Computed values

gas-phase RuCl2(NH2) fragmentation yielding RuCl2 and NH2 | PBE0-D3(BJ)//ωB97X-D3(BJ) (remark: not checked against measurements) | bond dissociation energy at 0 K: 2.17 eV
splitting of a free MoOBr2 molecule into neutral MoOBr and Br fragments | B2GP-PLYP-D3(BJ)//ωB97X-D3(BJ) (remark: not checked against measurements) | bond dissociation energy at 0 K: 3.91 eV
gas-phase fragmentation of HOCH2CH2OH into two identical CH2OH units, parent molecule: ethylene glycol | r²SCAN-D4//ωB97X-D3(BJ) (remark: not checked against measurements) | bond dissociation energy at 0 K: 3.23 eV
gas-phase dissociation GeMe2Cl → GeMeCl + CH3 | B2GP-PLYP-D3(BJ)//ωB97X-D3(BJ) (remark: not checked against measurements) | bond dissociation energy at 0 K: 1.70 eV
gas-phase dissociation Se(SiMe3)Cl → Se(SiMe3) + Cl | B2GP-PLYP-D3(BJ)//ωB97X-D3(BJ) (remark: not checked against measurements) | bond dissociation energy at 0 K: 2.57 eV
splitting of a free CBrI molecule into neutral CI and Br fragments | CCSD(T)//ωB97X-D3(BJ) (remark: not checked against measurements) | bond dissociation energy at 0 K: 2.67 eV
gas-phase dissociation Rh(acac)(C2H4) → Rh(acac) + C2H4, acac: acetylacetonato | B2GP-PLYP-D3(BJ)//ωB97X-D3(BJ) (remark: not checked against measurements; a ground state's spin is unsure) | bond dissociation energy at 0 K: 2.09 eV
gas-phase dissociation MgCl(OiPr) → MgCl + OiPr | r²SCAN-D4//ωB97X-D3(BJ) (remark: not checked against measurements) | bond dissociation energy at 0 K: 3.84 eV
gas-phase dissociation WOCl4(PMe3) → WCl4(PMe3) + O | B2GP-PLYP-D3(BJ)//ωB97X-D3(BJ) (remark: not checked against measurements) | bond dissociation energy at 0 K: 5.88 eV
splitting of a free AgCl(C2H4) molecule into neutral Ag(C2H4) and Cl fragments | CCSD(T)//ωB97X-D3(BJ) (remark: not checked against measurements) | bond dissociation energy at 0 K: 4.21 eV
the gas-phase dissociation RuF2(OH) → RuF(OH) + F | B2GP-PLYP-D3(BJ)//ωB97X-D3(BJ) (remark: not checked against measurements) | bond dissociation energy at 0 K: 3.47 eV
gas-phase dissociation AlH(OSiMe3) → AlH + OSiMe3 | CCSD(T)//ωB97X-D3(BJ) (remark: not checked against measurements) | bond dissociation energy at 0 K: 4.33 eV
gas-phase dissociation SiMe(NCO) → Si(NCO) + CH3 | PBE0-D3(BJ)//ωB97X-D3(BJ) (remark: not checked against measurements) | bond dissociation energy at 0 K: 3.02 eV
gas-phase fragmentation of Se(CF3) into atomic selenium and CF3 | r²SCAN-D4//ωB97X-D3(BJ) (remark: not checked against measurements) | bond dissociation energy at 0 K: 2.58 eV
the gas-phase dissociation SiHFBrI → SiHBrI + F | B2GP-PLYP-D3(BJ)//ωB97X-D3(BJ) (remark: not checked against measurements) | bond dissociation energy at 0 K: 6.33 eV
gas-phase dissociation InMe2(NEt2) → InMe2 + NEt2 | ωB97M-V//ωB97X-D3(BJ) (remark: not checked against measurements) | bond dissociation energy at 0 K: 2.66 eV
gas-phase dissociation TiCl4(NCMe) → TiCl3(NCMe) + Cl, NCMe: acetonitrile | PBE0-D3(BJ)//ωB97X-D3(BJ) (remark: not checked against measurements) | bond dissociation energy at 0 K: 3.08 eV
gas-phase SnCl2(NH2)2 fragmentation yielding SnCl2(NH2) and NH2 | B2GP-PLYP-D3(BJ)//ωB97X-D3(BJ) (remark: not checked against measurements) | bond dissociation energy at 0 K: 2.99 eV
splitting of a free MoOCl3 molecule into neutral MoCl3 and O fragments | CCSD(T)//ωB97X-D3(BJ) (remark: not checked against measurements; some of this molecule's thresholds have a large triples correction) | bond dissociation energy at 0 K: 6.14 eV
splitting of a free TiH2Cl2 molecule into neutral TiH2Cl and Cl fragments | ωB97M-V//ωB97X-D3(BJ) (remark: not checked against measurements) | bond dissociation energy at 0 K: 4.21 eV
gas-phase dissociation SiMe3(SH) → SiMe2(SH) + CH3 | ωB97M-V//ωB97X-D3(BJ) (remark: not checked against measurements) | bond dissociation energy at 0 K: 3.95 eV
gas-phase dissociation SnH2(NMe2) → SnH(NMe2) + H | PBE0-D3(BJ)//ωB97X-D3(BJ) (remark: not checked against measurements) | bond dissociation energy at 0 K: 1.49 eV
the gas-phase dissociation PtBr4 → PtBr3 + Br | CCSD(T)//ωB97X-D3(BJ) (remark: not checked against measurements; a ground state's spin is unsure) | bond dissociation energy at 0 K: 1.41 eV
gas-phase fragmentation of HSCH2CH2SH into two identical CH2SH units, parent molecule: 1,2-ethanedithiol | r²SCAN-D4//ωB97X-D3(BJ) (remark: not checked against measurements) | bond dissociation energy at 0 K: 2.89 eV
gas-phase dissociation Hf(NMe2)3(OEt) → Hf(NMe2)2(OEt) + NMe2 | ωB97M-V//ωB97X-D3(BJ) (remark: not checked against measurements) | bond dissociation energy at 0 K: 4.10 eV
the gas-phase dissociation Ir(thd) → Ir + thd, thd: 2,2,6,6-tetramethyl-3,5-heptanedionato | PBE0-D3(BJ)//ωB97X-D3(BJ) (remark: not checked against measurements; includes a large, rough spin-orbit shift) | bond dissociation energy at 0 K: 3.25 eV
gas-phase dissociation SiBr(NMe2)2 → SiBr(NMe2) + NMe2 | r²SCAN-D4//ωB97X-D3(BJ) (remark: not checked against measurements) | bond dissociation energy at 0 K: 1.98 eV
gas-phase dissociation SiEtF → SiEt + F | B2GP-PLYP-D3(BJ)//ωB97X-D3(BJ) (remark: not checked against measurements) | bond dissociation energy at 0 K: 6.25 eV
gas-phase dissociation Rh(Me-amd)(CO) → Rh(Me-amd) + CO, Me-amd: N,N'-dimethylacetamidinato | r²SCAN-D4//ωB97X-D3(BJ) (remark: not checked against measurements; a ground state's spin is unsure) | bond dissociation energy at 0 K: 2.85 eV
gas-phase dissociation MeNHNH2 → CH3NHNH + H, parent molecule: methylhydrazine | B2GP-PLYP-D3(BJ)//ωB97X-D3(BJ) (remark: not checked against measurements) | bond dissociation energy at 0 K: 3.31 eV
the gas-phase dissociation SiH3(vinyl) → SiH2(vinyl) + H | PBE0-D3(BJ)//ωB97X-D3(BJ) (remark: not checked against measurements) | bond dissociation energy at 0 K: 3.61 eV
splitting of a free RuI2(CO)2 molecule into neutral RuI(CO)2 and I fragments | CCSD(T)//ωB97X-D3(BJ) (remark: not checked against measurements) | bond dissociation energy at 0 K: 2.09 eV